Q: What does MACE-MPA-0 (machine-learned potential) give for tetragonal Li8Ni (space group I4/mmm)?
A: The G_Hill is 9.03 GPa, the VRH Young's modulus is 24.00 GPa, the C11 is 41.77 GPa, the C12 is 7.98 GPa, the C13 is 20.58 GPa and the C33 is 28.22 GPa.